DFT results

RhCl(PF3)2* + Al* → Rh(PF3)2* + AlCl* on Rh(111) was studied in optB88-vdW//rev-vdW-DF2 (remark: the same calculation in rev-vdW-DF2 missed its lab check), where its activation barrier from the separately adsorbed reactants equals 0.00 eV.
An O atom (bonded to 1 In, 1 Ga and 1 Zn; 2.62 Å from the defect) at an O vacancy (charge +2; the missing O was bonded to 3 In; nearest metals In at 2.3 Å, In at 2.6 Å, In at 2.7 Å, Ga at 2.8 Å and Ga at 3.1 Å) in a-InGaZnO4 model prepared by cooling at 3 K/ps was studied in LAK on r2SCAN geometries (remark: such values missed their lab check; a learned potential made the glass), where its quadrupole coupling C_Q of ¹⁷O equals 4.26 MHz.
Ti_i in ScAl7N8 in Cm (alloy with an ordered atomic arrangement) was studied in r2SCAN with HSE06 band edges (remark: a lower state may be missing; less sure for a partly filled d or f shell; a charge may not be stable; the host's gap may be too narrow), where its transition level above valence band (-1/-3) equals 5.22 eV and its transition level below conduction band (-1/-3) equals 0.13 eV.
Within transition-state theory on rev-vdW-DF2//r2SCAN+rVV10, the reaction [CO2]H* + RuO4 → [CO2]ORuO2(OH)* at a full inhibitor layer of HCOOH (bound by HCOOH → CHO2* + ½ H2; 6.7 per nm²) on clean (111) facet of Cu (in-plane cell area 1.48 nm², pressure of the gas 10 Pa) (remark: not checked against measurements; with estimated vibrations) is found to have a log10 of the net rate per site in s⁻¹, ignoring competing reactions (150 °C) of -0.6, a log10 of the net rate per site in s⁻¹, ignoring competing reactions (250 °C) of -1.7 and a log10 of the net rate per site in s⁻¹, ignoring competing reactions (350 °C) of -3.4.
Within DD-PBE0 on HSE06 geometries, the C_N-C_Si associate in beta-trisilicon tetranitride in P6_3/m (charge +2, spin 1/2, on the N site with 3 Si at a mean 1.73 Å, about Cs symmetry, nucleus: Si with 3 N at 1.73 to 1.77 Å and 1 C at 1.95 Å, 1.95 Å from the atom with the most spin) (remark: the isotropic part lacks core polarization) is found to have an isotropic ²⁹Si hyperfine coupling a of 48.1 MHz and an axial ²⁹Si hyperfine coupling b (A∥ = a + 2b) of 2.42 MHz.
Migration of the zirconium interstitial in ferroelectric orthorhombic hafnium(IV) oxide (path: the lowest for long-range travel along one line, charge +4) was studied in DFT (PBEsol) (remark: depends on the cell's size; not checked against measurements), where its migration barrier equals 2.64 eV.
CH2NH2* → CH2* + NH2* on Al/Rh-terminated RhAl(110) was studied in r2SCAN+rVV10//rev-vdW-DF2 (remark: the same calculation in rev-vdW-DF2 missed its lab check), where its activation barrier from the adsorbed reactant equals 1.20 eV.
The reaction RuCpEt(CO)2 → Ru(C5H5)Et(CO)* + CO* (RuCpEt(CO)2 = dicarbonyl(cyclopentadienyl)(ethyl)ruthenium) at a full inhibitor layer of (dimethylamino)trimethylsilane (bound by SiMe3(NMe2) → SiC5H14N* + ½ H2; 1.9 per nm²), less one molecule per cell, on clean (0001) facet of Ru (in-plane cell area 1.57 nm², pressure of the gas 10 Pa) was studied in transition-state theory on r2SCAN+rVV10 (remark: not checked against measurements; with estimated vibrations), where its Arrhenius activation energy of the reaction from the adsorbed state (250 °C) equals 0.53 eV, its log10 of the prefactor of the reaction from the adsorbed state in s⁻¹ (250 °C) equals 13.1, its log10 of the rate constant of the reaction from the adsorbed state in s⁻¹ (250 °C) equals 8.0, its log10 of the reverse rate constant in s⁻¹ (250 °C) equals 5.9 and its log10 of the forward rate per site in s⁻¹, ignoring the reverse reaction (250 °C) equals 4.2.